Calculated properties

crystal  space group  theory  result
HfAgIn  P6₃/mmc  GGA-PBEsol  B0 115 GPa
Th2NSbO  P3m1  DFT-LDA  volume 20.7 A^3/atom